{"compound": "c-silicon", "system": "hydrogen-carbon pair (H_i–C_Si), charge +1, C3v symmetry, local vibrational mode: the 4th highest of 4", "method": "r2SCAN meta-GGA", "deuterium isotopic shift Δν in the harmonic approximation (D substituted for the defect H) [cm^-1]": -9.2, "ratio of harmonic wavenumbers before and after replacing the H atom in the defect with deuterium": 1.017, "Δω_harm (¹²C→¹³C at defect C) [cm^-1]": -9.3}
{"compound": "B1 magnesium oxide", "system": "hydrogen-hydrogen pair (H_i–H_i), charge 0, C3v symmetry, local vibrational mode: the 2nd highest of 4, a hindered rotation of H2, far from harmonic, 2-fold degenerate", "method": "r2SCAN meta-GGA", "remark": "the structure may be metastable in r2SCAN; the structure changed as it relaxed", "Δω_harm (H → D at both defect H atoms) [cm^-1]": -469.2, "harmonic frequency ratio r = ω(H,H)/ω(D,D) for the doubly deuterated defect": 1.410}
{"compound": "diamond-cubic Ge", "space_group": "Fd-3m", "system": "B on Ge's site next to interstitial H, at the measured lattice, charge 0, C3v symmetry, local vibrational mode: the highest of 4, mainly a stretch of B-H", "method": "r2SCAN meta-GGA", "remark": "rough, as the stretch pulls hard on its neighbours", "deuterium isotopic shift Δν in the harmonic approximation (D substituted for the defect H) [cm^-1]": -530.8, "ratio of harmonic wavenumbers before and after replacing the H atom in the defect with deuterium": 1.390, "isotopic shift Δν in the harmonic approximation (¹⁰B relative to ¹¹B at the B atom of the defect) [cm^-1]": 2.9}
{"compound": "4H-silicon carbide", "space_group": "P63mc, hexagonal", "system": "hydrogen-arsenic pair (H_i–As_Si), 4H polytype, charge 0, Cs symmetry, local vibrational mode: the 2nd highest of 3", "method": "r2SCAN meta-GGA", "deuterium isotopic shift Δν in the harmonic approximation (D substituted for the defect H) [cm^-1]": -386.0, "ratio of harmonic wavenumbers before and after replacing the H atom in the defect with deuterium": 1.359}
{"compound": "sapphire (alumina)", "system": "hydrogen-carbon pair (H_i–C_Al), charge +2, C1 symmetry, local vibrational mode: the 3rd highest of 6", "method": "r2SCAN meta-GGA", "remark": "its lab check passed, but had no case like this; may depend on the cell's size and k-points", "Δω_harm (¹²C→¹³C at defect C) [cm^-1]": -42.4, "change in harmonic vibrational frequency on ¹⁸O labelling of one ¹⁶O lying 1.29 Å from the C of the defect [cm^-1]": -12.1}
{"compound": "monoclinic HfO2", "space_group": "P21/c", "system": "Nb on Hf's site next to interstitial H, charge +1, C1 symmetry, local vibrational mode: the 2nd highest of 2, a bend or wag of H across its bond to O", "method": "r2SCAN meta-GGA", "change in harmonic vibrational frequency on ¹⁸O labelling of one ¹⁶O lying 0.98 Å from the H of the defect [cm^-1]": -2.5}
{"compound": "ordered Hf0.5Zr0.5O2", "space_group": "Pc, monoclinic", "system": "hydrogen-aluminum pair (H_i–Al_Zr), polar orthorhombic phase, Hf and Zr in alternate (001) planes, charge 0, C1 symmetry, local vibrational mode: the 2nd highest of 2 found about its light atoms, a bend or wag of H across its bond to O", "method": "r2SCAN meta-GGA", "remark": "further local modes may be missing", "deuterium isotopic shift Δν in the harmonic approximation (D substituted for the defect H) [cm^-1]": -291.7, "ratio of harmonic wavenumbers before and after replacing the H atom in the defect with deuterium": 1.359, "change in harmonic vibrational frequency on ¹⁸O labelling of one ¹⁶O lying 0.98 Å from the H of the defect [cm^-1]": -2.2}
{"compound": "beta-silicon nitride", "space_group": "P63/m, hexagonal", "system": "magnesium-carbon pair (Mg_Si–C_Si), charge -2, C1 symmetry, local vibrational mode: the 2nd highest of 3 found about its light atoms", "method": "r2SCAN meta-GGA", "remark": "further local modes may be missing", "Δω_harm (¹²C→¹³C at defect C) [cm^-1]": -6.9}
{"compound": "wurtzite gallium nitride", "system": "silicon substituting for nitrogen (Si_N), charge 0, Cs but nearly C3v symmetry, local vibrational mode: the 3rd highest of 3, in a phonon gap", "method": "r2SCAN meta-GGA", "remark": "its lab check passed, but had no case like this", "²⁸Si→³⁰Si isotope shift of the harmonic frequency for the defect's Si atom [cm^-1]": -7.2}
{"compound": "beta-gallium oxide", "system": "hydrogen-carbon pair (H_i–C_O), charge +3, at a 3-fold site of O, C1 but nearly Cs symmetry, local vibrational mode: the 3rd highest of 5, a bend or wag of H across its bond to C", "method": "r2SCAN meta-GGA", "deuterium isotopic shift Δν in the harmonic approximation (D substituted for the defect H) [cm^-1]": -359.9, "ratio of harmonic wavenumbers before and after replacing the H atom in the defect with deuterium": 1.363, "Δω_harm (¹²C→¹³C at defect C) [cm^-1]": -1.3}
{"compound": "InGaZnO4 (IGZO)", "space_group": "P2/m, monoclinic", "system": "nitrogen substituting for oxygen (N_O), Ga and Zn ordered in rows, charge +4, C1 symmetry, local vibrational mode: the 3rd highest of 3 found about its light atoms, mostly of atoms other than the defect's N", "method": "r2SCAN meta-GGA", "remark": "its lab check passed, but had no case like this; further local modes may be missing", "ν_harm(¹⁵N) − ν_harm(¹⁴N) for isotopic substitution of the defect N [cm^-1]": -1.5}
{"compound": "quartz (silica)", "space_group": "P3221, trigonal", "system": "carbon-carbon pair (C_Si–C_O), charge +2, C1 symmetry, local vibrational mode: the 3rd highest of 4", "method": "r2SCAN meta-GGA", "remark": "its lab check passed, but had no case like this", "change in harmonic wavenumber when both of the defect's carbon-12 atoms are replaced by carbon-13 [cm^-1]": -29.9}
{"compound": "B4 zinc oxide", "system": "nitrogen substituting for oxygen (N_O), charge -1, C3v symmetry, local vibrational mode: the 2nd highest of 3, mainly a stretch of Zn-N", "method": "r2SCAN meta-GGA", "remark": "its lab check passed, but had no case like this", "ν_harm(¹⁵N) − ν_harm(¹⁴N) for isotopic substitution of the defect N [cm^-1]": -16.9}
{"compound": "zircon-type hafnium silicate", "system": "interstitial hydrogen atom (H_i), charge +1, C1 symmetry, local vibrational mode: the highest of 4, mainly a stretch of O-H", "method": "r2SCAN meta-GGA", "remark": "rough, as the stretch pulls hard on its neighbours", "deuterium isotopic shift Δν in the harmonic approximation (D substituted for the defect H) [cm^-1]": -866.5, "ratio of harmonic wavenumbers before and after replacing the H atom in the defect with deuterium": 1.373, "change in harmonic vibrational frequency on ¹⁸O labelling of one ¹⁶O lying 1.00 Å from the H of the defect [cm^-1]": -10.4}
{"compound": "zincblende indium phosphide", "system": "silicon-phosphorus pair (Si_In–P_In), charge +1, Cs symmetry, local vibrational mode: the 9th highest of 10 found about its light atoms, in a phonon gap", "method": "r2SCAN meta-GGA", "remark": "its lab check passed, but had no case like this; the defect has a further local mode, which wasn't calculated; further local modes may be missing", "²⁸Si→³⁰Si isotope shift of the harmonic frequency for the defect's Si atom [cm^-1]": -1.6}
{"compound": "zincblende Si0.5Ge0.5", "space_group": "F-43m, cubic", "system": "hydrogen-hydrogen pair (H_i–H_i), an ordered alloy, charge 0, C2v symmetry, local vibrational mode: the 2nd highest of 4, mainly a rattling of the whole H2 molecule", "method": "r2SCAN meta-GGA", "Δω_harm (H → D at both defect H atoms) [cm^-1]": -196.1, "harmonic frequency ratio r = ω(H,H)/ω(D,D) for the doubly deuterated defect": 1.390}
{"compound": "monoclinic zirconia", "space_group": "P21/c, monoclinic", "system": "hydrogen-silicon pair (H_i–Si_Zr), charge +1, C1 symmetry, local vibrational mode: the highest of 6, mainly a stretch of O-H", "method": "r2SCAN meta-GGA", "remark": "rough, as the stretch pulls hard on its neighbours", "deuterium isotopic shift Δν in the harmonic approximation (D substituted for the defect H) [cm^-1]": -884.9, "ratio of harmonic wavenumbers before and after replacing the H atom in the defect with deuterium": 1.372, "change in harmonic vibrational frequency on ¹⁸O labelling of one ¹⁶O lying 0.99 Å from the H of the defect [cm^-1]": -11.0}